First-principles data

With r²SCAN on HSE06 geometries, we obtain for the $\mathrm{N_{i}}$ defect in zinc-blende gallium monoarsenide (charge 0, spin 1/2, about C2v symmetry, nucleus: As with 1 N at 1.78 Å and 2 Ga at 2.41 Å, with the most spin) (remark: the isotropic part lacks core polarization; in a test radical the isotropic part was over 25% off the all-electron value) an isotropic ⁷⁵As hyperfine coupling a of 124 MHz and an axial ⁷⁵As hyperfine coupling b (A∥ = a + 2b) of 226 MHz.